When C₂H₄(a) → 2 CH₂(a) over the Si/Ti-terminated Ti₅Si₃(0001) facet is calculated with harmonic transition-state theory on rev-vdW-DF2 (remark: this method missed its lab check on barriers; the program warned about an electronic state), the log10 of the forward rate coefficient in s⁻¹ at 200 °C is 1.0, the log10 of the forward rate coefficient in s⁻¹ at 300 °C is 3.2, the log10 of the forward rate coefficient in s⁻¹ at 400 °C is 4.7, the base-10 logarithm of the per-site reverse rate constant in s⁻¹ at 300 °C and unit coverages is -3.7 and the log10 of the reactive sticking probability at 300 °C is 0.0.
When the gas-phase dissociative ionization e⁻ + BH2(NMe2) → BH(NMe2) + H⁺ + 2 e⁻ is calculated with PBE0-D3(BJ)//ωB97X-D3(BJ) (remark: not checked against measurements), the thermochemical threshold at 0 K is 17.98 eV.
We ran RPBE//rev-vdW-DF2 on Ti(NH₃)I₃* → Ti(NH₂)(HI)I₂* on N/Ti-terminated TiN(100) (remark: this method puts whole depositions too far uphill; a bond is so stretched that an adsorbate may be little more than its pieces) and found that its ΔE of reaction with adsorbates at infinite separation is 1.28 eV.
When a Ga atom (with a share of the trapped electrons; neighbours O at 1.85, 1.88 and 1.91 Å; nearest metal Ga at 2.48 Å; 3.45 Å from the defect) at interstitial H (charge -1; as a hydroxyl; nearest metals Ga at 2.6 Å, Zn at 2.7 Å, Ga at 3.1 Å, Ga at 3.2 Å and Ga at 3.3 Å) in amorphous GaZnO_x (Ga/Zn = 5/1) is calculated with r2SCAN meta-GGA (remark: a learned potential made the glass; metals trap two of the electrons, and in HSE06 such forms are almost never as stable as charge +1; includes a lasting rearrangement of the glass), the gain ΔN_s in sphere-integrated s-state occupation, referenced to the same atom in the defect-free system is 0.07.
We ran a mean-field microkinetic model on RPBE//rev-vdW-DF2 (worse than guessing on published processes) on thermal ALD of Al3Sc on Al/Sc-terminated Al3Sc(111) from Sc(Me-amd)Cp2, then Al(CH3CH(CH2)CH3)3 (doses: 10 Pa for 2 s then 100 Pa for 10 s, with 5 s purges, Me-amd: N,N'-dimethylacetamidinate) (remark: this model missed its lab check; the model has no sink for the precursor's carbon, so any that stays limits growth; no growth of Al3Sc; that may be false, as this functional puts deposition too far uphill) and found that its net Al growth per cycle at 400 °C is 0.00 atoms/nm² and its net Sc growth per cycle at 400 °C is 0.00 atoms/nm².
When the gas-phase dissociation Si(OH)2(OEt)⁺ → Si(OH)2 + OEt⁺ (rearranged) is calculated with ωB97M-V//ωB97X-D3(BJ) (remark: not checked against measurements), the E_diss at 0 K is 2.64 eV.
We ran PBE0-D3(BJ)//ωB97X-D3(BJ) on the gas-phase dissociative electron attachment e⁻ + n-C6H14 → CH3CHCH2CH2CH2CH3⁻ + H (parent molecule: hexane) (remark: not checked against measurements) and found that its thermochemical threshold at 0 K is 4.25 eV.
We ran HSE06 on r²SCAN geometries on an O atom (bonded to 1 In and 3 Zn; 2.95 Å from the defect) at an O vacancy holding two H (charge +2; as one H on metal and a hydroxyl; the missing O was bonded to 1 In, 1 Ga and 1 Zn; nearest metals In at 2.0 Å, Ga at 2.0 Å, Zn at 2.5 Å, Zn at 2.9 Å and Ga at 2.9 Å) in melt-quenched amorphous InGaZnO₄ (quench rate 3 K/ps) (remark: such values missed their lab check; a learned potential made the glass) and found that its C_Q (e²qQ/h) of ¹⁷O is -3.11 MHz.
When a Ca-on-Si substitution (Ca_{Si}) in 3C-SiC (F4̄3m, cubic) is calculated with r2SCAN meta-GGA (remark: the spin is unsure), the Ca site-projected magnetic moment inside the PAW augmentation sphere, defect charge -1 is 0.07 Bohr magnetons.
We ran HSE06 on r²SCAN geometries on a Ga atom (neighbours O at 1.83, 1.88 and 1.95 Å; H at 1.57 and 1.98 Å; nearest metal Zn at 3.02 Å; 1.57 Å from the defect) at an O vacancy holding two H (charge 0; as two H on metals; the missing O was bonded to 3 Ga; nearest metals Ga at 1.8 Å, Ga at 2.0 Å, Ga at 2.4 Å, Ga at 2.8 Å and Zn at 3.2 Å) in amorphous indium gallium zinc oxide with an atomic ratio of In:Ga:Zn = 1:4:1 (remark: such values missed their lab check; a learned potential made the glass) and found that its C_Q (e²qQ/h) of ⁷¹Ga is -20.1 MHz and its asymmetry parameter η of the electric field gradient tensor is 0.80.
We ran r²SCAN+rVV10 on one Rh adatom on Rh(111) with substitutional Co at x = 0.25 in the first atomic layer (remark: this method missed its lab check on metal adatoms; the added element's arrangement is assumed) and found that its adsorption energy relative to the free atom (negative = bound) is -4.603 eV.
When a B atom (bonded to 3 Cl) of intact adsorbed BCl3 on clean RuAl(110) (at a coverage of 1.00/nm²) is calculated with r²SCAN ΔSCF on r²SCAN+rVV10 geometries (remark: its lab check passed, but had no case like this; at best metastable, as a reacted form is lower), the B 1s core-level binding energy relative to E_F (calibrated against one experimental peak) is 191.65 eV.
When a vacant Re site (Va_{Re}) in Al₆Re (Cmcm, orthorhombic) is calculated with DFT (PBEsol) (remark: the same calculation in r2SCAN missed its lab check on diffusion in compounds; a lower path may exist; may not be converged with the cell's size), the migration barrier along the a axis is 4.13 eV, the E_a for diffusion ∥ a, including the formation energy, stoichiometric material at 300 °C is 5.35 eV, the migration barrier along b is 4.13 eV, the E_f + E_m for diffusion along [010], stoichiometric crystal at 300 °C is 5.35 eV, the c-axis migration barrier is 4.27 eV and the c-axis diffusion activation energy Q, E_f + E_m, stoichiometric composition at 300 °C is 5.50 eV.
We ran optB88-vdW//rev-vdW-DF2 on the reaction O2* → 2 O* on Ru(0001) precovered with 2.5 acac per nm² (1.59 nm² cell, acac: acetylacetonate) (remark: not checked against measurements; an adsorbed state may be short-lived) and found that its ΔE of reaction with adsorbates at infinite separation is -3.52 eV.
When the gas-phase dissociative ionization e⁻ + SiMe(NCO) → Si(NCO)⁺ + CH3 + 2 e⁻ is calculated with ωB97M-V//ωB97X-D3(BJ) (remark: not checked against measurements), the thermochemical threshold at 0 K is 9.91 eV.
When L12 LuPt3 (Pm-3m) (r2SCAN structure) is calculated with LAK, the areal ballistic conductance for transport normal to the (001) plane is 0.701 ×10¹⁵ S/m², the areal ballistic conductance for transport normal to the (110) plane is 0.717 ×10¹⁵ S/m² and the areal ballistic conductance for transport normal to the (111) plane is 0.748 ×10¹⁵ S/m².
When the isolated neutral Te–Pb diatomic system (lowest potential curve found, separated-atom asymptote set to zero) is calculated with scalar-relativistic PBE0 (remark: not checked against measurements; lacks spin-orbit coupling, which matters here), the V(r = 2 Å) is 1.922 eV, the V(r = 2.2 Å) is -1.941 eV and the V(r = 2.4 Å) is -3.479 eV.
We ran r²SCAN+rVV10 on atomic H adsorbed on chlorinated α-Al2O3(0001), with 5.1 terminal Cl and 5.1 bridging OH per nm² (surface coverage 0.73 /nm²) and found that its adsorbate net charge from Bader analysis is -0.07 e, its shift in the local vacuum level above the surface upon adsorption is -0.13 eV and its absolute Hirshfeld spin moment of the adsorbate is 0.48 Bohr magnetons.
When interstitial P in cubic BAs (F-43m) (charge -1) is calculated with HSE06 hybrid DFT (remark: from a small supercell, whose images affect the defect strongly), the distance between P and its nearest B neighbour is 1.87 Å, the bond-stretching force constant k between P and its nearest B neighbor is 14.6 eV/Å², the distance between P and its 2nd closest neighboring B atom is 1.91 Å, the k_stretch(P–B) for the 2nd closest B atom to P is 12.1 eV/Å², the distance between P and its nearest As neighbour is 2.09 Å and the bond-stretching force constant k between P and its nearest As neighbor is 20.8 eV/Å².
We ran optB88-vdW//r²SCAN+rVV10 on the reaction BuSH → SBu* + H* (by S-H scission, opening one of the surface's Si-O bonds; BuSH = butanethiol) on (101)-oriented α-cristobalite SiO₂ with single ≡Si–OH groups at a surface concentration of 4.9 nm⁻² (A = 1.63 nm² per cell) (remark: not checked against measurements) and found that its energy change of reaction from isolated reactants to adsorbed products is 0.87 eV.
When a Ga atom (bonded to 4 O; to 5 O without the defect; 2.27 Å from the defect) at an O vacancy (charge +2; the missing O was bonded to 2 Ga and 1 Zn; nearest metals Zn at 2.2 Å, Ga at 2.3 Å, Ga at 2.3 Å, Ga at 3.0 Å and Ga at 3.2 Å) in amorphous indium gallium zinc oxide with an atomic ratio of In:Ga:Zn = 1:2:1 is calculated with r2SCAN meta-GGA (remark: such values missed their lab check; a learned potential made the glass), the C_Q (e²qQ/h) of ⁷¹Ga is 21.2 MHz and the asymmetry parameter η of the electric field gradient tensor is 0.41.
When a Zn atom (with a share of the trapped electrons; neighbours O at 1.94, 2.03 and 2.07 Å; nearest metal Zn at 2.59 Å; 4.35 Å from the defect) at interstitial H (charge -1; as a hydroxyl; nearest metals Zn at 2.3 Å, Zn at 2.4 Å, Ga at 2.6 Å, Ga at 2.6 Å and Ga at 2.9 Å) in amorphous GaZnO_x (Ga/Zn = 1/2) is calculated with HSE06 on r²SCAN geometries (remark: such values missed their lab check; a learned potential made the glass; metals trap two of the electrons, and in HSE06 such forms are almost never as stable as charge +1), the QCC C_Q for Zn-67 is 22.7 MHz and the asymmetry parameter η of the electric field gradient tensor is 0.45.
When CF3COOH adsorbed on amorphous Si3N4 with 4.3 NH2 and 4.3 NH per nm² (1.16 nm² cell) is calculated with rev-vdW-DF2//r²SCAN+rVV10 (remark: not checked against measurements; one patch of a glass that a learned potential made; the slab has a lower form), the adsorption energy for molecular (undissociated) adsorption, negative if favorable is -0.85 eV.
When an O atom (in CH3O3S; bonded to S, and to 2 La of the surface; accepting an H bond from O) of the adsorbed product of the step OH* + MeSO3H → O3SMe* + H2O on hydroxylated hexagonal La2O3(0001), with 10.0 OH per nm² (coverage 0.83 per nm²) is calculated with HSE06 ΔSCF on r²SCAN+rVV10 geometries (remark: its lab check passed, but had no case like this; one of several forms of this termination; the surface is metastable, as it has a lower form; the product may have lower forms; a little less sure, as it converged slowly), the O 1s XPS peak position on a binding-energy scale zeroed at the adsorbate-free surface's vacuum level and calibrated with one measured line is 536.13 eV.
When an M-phase (P21/c) ZrO₂ (1̄11) film with 2 layers of metal ions and vacuum on both sides (uncovered surfaces) is calculated with one-shot HSE06 on r²SCAN+rVV10 orbitals and geometries (remark: this method missed its lab check; the k-mesh can miss a band edge), the ionisation energy from the bulk band edge (mean of both faces) is 7.71 eV.
When the reaction Cl* + H* → HCl(g) (recombinative desorption) at the two atoms of one dimer (Si-Cl and Si-H) on H-passivated Si₀.₇₅Ge₀.₂₅(001)-2×1, except at the reaction site, pseudomorphic to Si with −1.0% in-plane strain (A = 2.36 nm² per surface cell) is calculated with RPBE//r²SCAN+rVV10 (remark: not checked against measurements; one random arrangement of the alloy), the E_rxn to fully separated products is 2.45 eV, the reaction energy ΔE before by-product desorption, products adsorbed is 2.50 eV and the E_des of the gaseous product is -0.05 eV.
We ran r²SCAN+rVV10 on Co(CO)₃(NO)/Mo(110), clean surface (molecularly adsorbed at 0.89 per nm²) and found that its adsorbate net charge from Bader analysis is -3.31 e and its adsorption-induced work function change is 0.49 eV.
When the water-solvated [MoO₂(H₃SiO₄)(OH)(H₂O)₂] complex (octahedral, singlet, ligand bound by 1 O, protonated at O ×3; ligand, in any protonation state: silicate) is calculated with ωB97M-V/SMD//B3LYP-D4 with 12 explicit outer waters, the total intrinsic atomic orbital (IAO) charge on the outer waters is 0.23 e.
We ran ωB97M-V//ωB97X-D3(BJ) on dissociative electron attachment to gas-phase SiF₂ClBr yielding SiF₂Br⁻ + Cl (remark: not checked against measurements) and found that its thermochemical threshold at 0 K is 2.04 eV.
We ran B2GP-PLYP-D3(BJ)//ωB97X-D3(BJ) on the gas-phase dissociative electron attachment e⁻ + InMeCl2 → InCl2⁻ + CH3 (remark: not checked against measurements) and found that its thermochemical threshold at 0 K is -0.74 eV.
When H loss from SiH₃F* to give SiH₂F* and H* on Si-terminated C49-TiSi₂(021) (a axis shortest, b axis longest) is calculated with harmonic transition-state theory on optB88-vdW//rev-vdW-DF2 (remark: the same calculation in rev-vdW-DF2 missed its lab check on barriers), the log10 of the forward rate coefficient in s⁻¹ at 200 °C is 10.9, the log10 of the forward rate coefficient in s⁻¹ at 300 °C is 11.2, the log10 of the forward rate coefficient in s⁻¹ at 400 °C is 11.4, the base-10 logarithm of the per-site reverse rate constant in s⁻¹ at 300 °C and unit coverages is 4.0 and the log10 of the reactive sticking probability at 300 °C is -1.7.
We ran HSE06 on r²SCAN geometries on heavily silicon-doped β-Ga₂O₃ (C2/m) with dopants occupying 4.17% of the gallium sites (1.6×10²¹ atoms/cm³) (uncharged dopants in a regular array, each next to 4 oxygen atoms, r2SCAN lattice as before doping, mirror-only site symmetry, SOC ignored) (remark: this method missed its lab check) and found that its Fermi energy measured from the top of the valence band is 5.397 eV, its upward shift of the absorption onset energy is 1.272 eV, its optical (conductivity) effective mass of electrons is 0.455 m_0 and its unscreened plasma frequency is 2.19 eV.